HSE06 gives AlCo<sub>2</sub>NiPtSi (I2<sub>1</sub>2<sub>1</sub>2<sub>1</sub>) a N(E) within ~0.4 eV of E<sub>F</sub> of 0.495 states/eV per atom.

r2SCAN gives La6Te4SO (C2/m) (at 4 GPa) a N(E) within ~0.4 eV of E<sub>F</sub> of 0.534 states/eV per atom.

HSE06 predicts that BaMgZnGa2 (F222) has a N(E) within ~0.4 eV of E<sub>F</sub> of 0.423 states/eV per atom.

HSE06 predicts that Nb10GaGe (C2/m) has a N(E) within ~0.4 eV of E<sub>F</sub> of 0.664 states/eV per atom and an alloy formation enthalpy from the Cmmm parent compounds Nb<sub>5</sub>Ge and Nb<sub>5</sub>Ga of -0.814 meV per atom.

MS-B86bl predicts that Al<sub>6</sub>AsN<sub>2</sub>P<sub>2</sub>Sb (P1) has a N(E) within ~0.4 eV of E<sub>F</sub> of 0.059 states/eV per atom.

SCAN gives Al<sub>8</sub>CuTi<sub>2</sub> (P4/mmm) a N(E) within ~0.4 eV of E<sub>F</sub> of 0.471 states/eV per atom.

optB88-vdW gives dihafnium silicide (Hf<sub>2</sub>Si) (I4/mcm) (remark: doubtful) a N(E) within ~0.4 eV of E<sub>F</sub> of 0.449 states/eV per atom.

r2SCAN+rVV10 predicts that Hf2ReS4Se4Ta (C2/m, no. 12) has a N(E) within ~0.4 eV of E<sub>F</sub> of 0.466 states/eV per atom.